| compound | space group | system | theory | remark | p-type PF_max (averaged over directions, model fitted to full electron-phonon matrix elements) [μW/(cm K²)] |
|---|---|---|---|---|---|
| MgHg2CdGe2Si2P8 | P-4 | carriers: holes | a model fitted to full electron-phonon transport (PBEsol, on bands fitted to HSE06's, with spin-orbit coupling) | not converged | 11 |
| CsGaSe2 | C2/c | carriers: holes | a model fitted to full electron-phonon transport (PBEsol, on bands fitted to HSE06's, with spin-orbit coupling) | - | 3.1 |
| B1 MgSe | - | carriers: holes | a model fitted to full electron-phonon transport (PBEsol, on bands fitted to HSE06's, with spin-orbit coupling) | - | 5.6 |